{"formula": "La7GaCl12", "sg": "R-3", "xc": "r²SCAN+rVV10", "energy above the convex hull [meV per atom]": 69, "cohesive energy per atom [eV/atom]": 4.75, "ρ [g/cc]": 3.99}
{"formula": "CaPb2SnBr8", "sg": "P2/m", "xc": "r²SCAN+rVV10 shifted to the HSE06 gap", "n (λ = 589 nm, E at 39° to c)": 2.23, "index of refraction for b-polarized light (589 nm)": 2.26, "index of refraction at 38° to the a-axis for a wavelength of 589 nm": 2.27}
{"formula": "LaAg10Zn2", "sg": "Fmmm", "xc": "DFT-r2SCAN", "elastic modulus c11 [GPa]": 142, "elastic modulus c12 [GPa]": 69.1, "elastic modulus c13 [GPa]": 64.6, "elastic modulus c22 [GPa]": 121, "elastic modulus c23 [GPa]": 88.8, "elastic modulus c33 [GPa]": 125}
{"formula": "Sc6Zn5Al", "sg": "Cmmm", "xc": "DFT-r2SCAN", "elastic modulus c11 [GPa]": 166, "elastic modulus c12 [GPa]": 13.0, "elastic modulus c13 [GPa]": 64.8, "elastic modulus c22 [GPa]": 170, "elastic modulus c23 [GPa]": 64.0, "elastic modulus c33 [GPa]": 118}
{"formula": "CaY3Si8", "sg": "P-4m2", "xc": "DFT-r2SCAN", "average net Bader charge per Ca atom [e]": 1.35, "average net Bader charge per Y atom [e]": 1.64, "average net Bader charge per Si atom [e]": -0.78}
{"formula": "La2Ni4Ga3Al", "sg": "P-4m2", "xc": "DFT-r2SCAN", "hyperbolic bandwidth [eV]": 0.00, "average interband dielectric loss factor ε″ over the 800–2500 nm band": 40}
{"formula": "Sc2RhSi2", "sg": "C2/m", "xc": "DFT-r2SCAN", "NN Rh–Si separation [Å]": 2.36, "shortest Si–Si bond length [Å]": 2.43, "NN Sc–Si separation [Å]": 2.74}
{"formula": "Cs2SBr4", "sg": "I4/mmm", "xc": "r²SCAN+rVV10", "energy spacing of the two uppermost valence bands [eV]": 0.50}
{"formula": "Ga2SbP", "sg": "I-42d", "xc": "DFT-r2SCAN", "EFG tensor eigenvalue Vzz for Ga [×10²¹ V/m²]": -1.53, "Ga quadrupolar asymmetry parameter ηQ": 0.50, "Ga NQCC (absolute value) [MHz]": 6.32, "highest nuclear quadrupole resonance frequency of gallium [MHz]": 3.29, "EFG tensor eigenvalue Vzz for Sb [×10²¹ V/m²]": -1.25, "Sb quadrupolar asymmetry parameter ηQ": 0.00}
{"formula": "VFeSi", "sg": "Pnma", "xc": "DFT-r2SCAN", "ħω_p [eV]": 1.71, "r.m.s. Fermi speed [×10⁵ m/s]": 1.64, "ρ0λ product [×10⁻¹⁶ Ω m²]": 29.9, "minimum plasma energy ħω_p [eV]": 1.61, "largest intraband plasma frequency [eV]": 1.87, "ρ0λ along the best axis [×10⁻¹⁶ Ω m²]": 25.2}
{"formula": "TiMnFe2Ir2Al2", "sg": "C2", "xc": "DFT-r2SCAN", "NN Fe–Al separation [Å]": 2.56, "NN Mn–Fe separation [Å]": 2.56, "NN Ti–Ir separation [Å]": 2.58}
{"formula": "TaC2H6SeCl5", "sg": "Cmc21", "xc": "r²SCAN+rVV10", "formation energy per atom [eV/atom]": -0.8}